## monoclinic HfO2(010) between Pt(111) electrodes, Pt atom (bonded to 1 H at 1.76 Å and 9 Pt at 2.73 to 2.86 Å; bonded to the added H; 2.0 Å into the electrode from the electrode's outer plane) at interstitial H (3.8 Å into the electrode from the electrode's outer plane) in a stack
r²SCAN ΔSCF results
remark: atoms' shifts narrowly missed their lab check; one small model of the interface; a lower structure may be missing
Pt 4f CLS vs. the average BE in the defect-free electrode interior: 0.02 eV